Calculated properties

According to PET-OMat-S+D3(BJ) (machine-learned potential), the (11-20) surface of In3Ga2As3Sb2 in R3m (8.8 Å film) has a specific surface energy of 0.58 J m-2.
At the r2SCAN+D3(BJ)-ATM level, the (010) facet of orthorhombic tantalum pentoxide (Ta2O5) in Cmmm, no. 65 (13.0 Å slab) shows a specific surface energy of 0.91 J m-2.
According to PBE+D4, the (100) surface of BaCa5 in C2/m (9.8 Å film) (remark: doubtful: it includes the strain energy of another functional's geometry) has a specific surface energy of 0.48 J m-2.
When ZrO2 (monoclinic, P21/c) is measured, the mean surface energy is 2.9 J/m² (surface enthalpy, hydrated surface, averaged over facets, calorimetry on nanoparticles). At the r2SCAN+rVV10 level, the (010) facet of baddeleyite (zirconia) (7.8 Å slab) (remark: doubtful: it includes the strain energy of another functional's geometry) shows a specific surface energy of 2.81 J m-2.
According to MACE-MPA-0 (machine-learned potential), the (11-20) facet of hexagonal C1 Mo1 N2 Nb2 in P-6m2, no. 187 (7.4 Å slab) has a specific surface energy of 2.16 J m-2.
At the PBE level, the (110) surface of zinc-blende AlAs in F-43m (10.0 Å film) (remark: doubtful: it includes the strain energy of another functional's geometry) shows a specific surface energy of 0.76 J m-2.
At the PET-OMat-S (machine-learned potential) level, the (100) facet of marcasite-type ruthenium diantimonide (6.0 Å slab) shows a specific surface energy of 1.53 J m-2.
According to PET-OMAD-S (machine-learned potential), the (100) facet of monoclinic Al2 N5 Sc3 in C2/m, no. 12 (4.4 Å slab) has a specific surface energy of 3.25 J m-2.
At the AM05 level, the (10-10) surface of TaN in P63/mmc (7.7 Å film) (remark: doubtful: it includes the strain energy of another functional's geometry) shows a specific surface energy of 2.61 J m-2.
According to PBEsol, the (100) surface of TiAl2 in Cmmm (3.9 Å film) has a specific surface energy of 1.91 J m-2.
At the RPBE level, the (11-20) surface of InAlAsBi in R3m (6.7 Å film) (remark: doubtful: it includes the strain energy of another functional's geometry) shows a specific surface energy of 0.36 J m-2.
At the SevenNet-0 (machine-learned potential) level, the (110) facet of orthorhombic hafnium titanate (HfTiO4) in Pmc2_1, no. 26 (10.7 Å slab) (remark: doubtful) shows a specific surface energy of 0.48 J m-2.
At the EAM (force field) level, the (010) facet of orthorhombic Ta1 W1 in Imma, no. 74 (6.8 Å slab) shows a specific surface energy of 2.27 J m-2.
As measured, the (110) surface of GaAs (F-43m) has a surface energy of 0.76 J/m² (single crystal, (110) face, double cantilever beam). According to PET-OMAD-S (machine-learned potential), the (110) facet of zinc blende gallium arsenide (6.0 Å slab) has a specific surface energy of 0.66 J m-2.
According to MACE-MPA-0 (machine-learned potential), the (100) facet of monoclinic Cu1 Mg1 S2 in C2/m, no. 12 (10.0 Å slab) has a specific surface energy of 0.27 J m-2.
At the RPBE level, the (11-20) surface of CoPdNi in P3m1 (6.5 Å film) (remark: doubtful: it includes the strain energy of another functional's geometry) shows a specific surface energy of 1.71 J m-2.
According to PBE+D4, the (110) facet of tetragonal Ag2 Li3 in P4/mmm, no. 123 (6.7 Å slab) (remark: doubtful: it includes the strain energy of another functional's geometry) has a specific surface energy of 0.82 J m-2.
At the PBEsol level, the (010) facet of orthorhombic Si4 Ti1 Zr1 in Amm2, no. 38 (3.6 Å slab) shows a specific surface energy of 2.23 J m-2.
According to MACE-MPA-0 (machine-learned potential), the (010) facet of orthorhombic Co1 Fe1 Ni1 in Imm2, no. 44 (3.5 Å slab) has a specific surface energy of 2.22 J m-2.
According to r2SCAN+rVV10, the (010) facet of orthorhombic B2 Co1 Fe1 in Amm2, no. 38 (8.6 Å slab) (remark: doubtful: it includes the strain energy of another functional's geometry) has a specific surface energy of 3.40 J m-2.
At the LDA (VWN) level, the (110) facet of γ-titanium aluminide (8.0 Å slab) (remark: doubtful: it includes the strain energy of another functional's geometry) shows a specific surface energy of 1.93 J m-2.
According to SevenNet-0 (machine-learned potential), the (010) facet of orthorhombic As1 Nb1 P1 Ta1 in Imm2, no. 44 (8.5 Å slab) has a specific surface energy of 1.90 J m-2.
According to PET-OMat-S (machine-learned potential), the (100) facet of orthorhombic titanium orthosilicate (TiSiO4) in Cmmm, no. 65 (9.4 Å slab) has a specific surface energy of 0.74 J m-2.
According to WC, the (11-20) facet of trigonal As2 Ca1 Cd2 in P-3m1, no. 164 (8.7 Å slab) (remark: doubtful: it includes the strain energy of another functional's geometry) has a specific surface energy of 0.79 J m-2.